Formula; Symmetry; System; Method; Remark; Result
Ge5C3; P-43m; -; PBEsol; without LO-TO splitting; highest optical phonon frequency at Γ 609 cm-1
cadmoselite (cadmium selenide); -; +1% uniaxial strain along [0001]; PET-OMat-S+D3(BJ) (machine-learned potential); -; "strain energy per atom 0.523 meV/atom; uniaxial normal stress (compression negative) 0.583 GPa"